{"formula": "polar orthorhombic (Pca21) HfO2 with Ba on 3.12% of the cation sites and compensating vacancies on 1.56% of the O sites", "case": "(001) film at +3% biaxial strain, one quasi-random Hf31BaO63 cell", "xc": "r2SCAN+rVV10", "mean Ba charge state from Bader partitioning, positive for electron loss [e]": 1.54, "mean Hf charge state from Bader partitioning, positive for electron loss [e]": 2.73, "mean O charge state from Bader partitioning, positive for electron loss [e]": -1.37}